DFT results

Formula	Space group	System	Theory	Remark	Result
NiZn7	Fm-3m	-2.4% biaxial strain in the (111) plane	PBEsol	-	calculated band gap 0.0 eV
Pb3GeSe4	I4/mmm	-	MACE-MPA-0 (machine-learned potential)	without LO-TO splitting	highest zone-center phonon frequency 145 cm-1
Al2B3N3P2	I-4m2, No. 119	-	r²SCAN	-	reflectance at 589 nm 17.64 %; refractive index at 589 nm 1.476; extinction coefficient at 589 nm 1.019; refractive index at 193 nm 2.813; extinction coefficient at 193 nm 1.674
Tl2SnF2Cl4	C2/m	+2% biaxial strain in the (001) plane	TM	-	calculated smallest direct gap 3.551 eV
Mo2STe3	P-6m2	P3m1 order with 12% unlike pairs	LDA	-	volume 22 Å³/atom
Ca2Ni3As	R-3m	-	LDA	-	density of states within about 0.2 eV of the Fermi level 0.558 states/eV per atom
FePd2Rh	I-4m2, No. 119	-	PBEsol+DMFT	-	largest lasting moment of a d shell in the paramagnet 2.801 μB; largest instantaneous moment of a d shell 2.963 μB
Sr2Zr2N5	P4/mmm	-	LDA	-	volume 15 Å³/atom
ZrScTi2Ni8Zn4	I4/mmm, No. 139	-	PBEsol	-	volume 13 Å³/atom
PbMg2SeTe2	P3m1, No. 156	at 2 GPa	TPSSh	-	calculated smallest direct gap 1.625 eV
ordered In2P0.5Sb0.5Bi	I-4, No. 82	-	PET-OMAD-S (machine-learned potential)	-	formation energy 0.0 eV/atom
ordered Al0.75Ga0.25SF	P3m1, No. 156	-	LDA	-	volume 18 Å³/atom
EuNi	Cmcm	-	PBEsol	-	formation energy -0.2 eV/atom
NdMgPO	R-3m	-	B3LYP	-	net magnetic moment 0.8 μB/atom
CuFe2Se4	C2/m, No. 12	-	r²SCAN	-	formation energy -0.2 eV/atom
CaAu4Hg2	I4/mmm	-	HLE17	-	density of states within about 0.2 eV of the Fermi level 0.265 states/eV per atom